Computed values

amorphous In-Ga-Zn oxide (In:Ga:Zn = 2:3:1), O atom (bonded to 2 In and 2 Ga; 3.42 Å from the defect) at an O vacancy with one H 5.5 Å away (charge +1; as H on metal; the missing O was bonded to 1 In and 2 Ga; the metals nearest to the vacant site are Ga at 1.8 Å, Ga at 2.1 Å, In at 2.3 Å, Ga at 2.8 Å and Ga at 3.3 Å)
functional: HSE06 on r2SCAN geometries
remark: such values missed their lab check; a learned potential made the glass
quadrupole coupling C_Q of ¹⁷O: -1.49 MHz